Computed values

1. CrN2V (space group #194): r2SCAN meta-GGA magnetic moment 0.00 Bohr magnetons per atom